La8Sc8SbAsSe12S8Br2 (P1) / r2SCAN / net magnetic moment μ: 0.0 μB per atom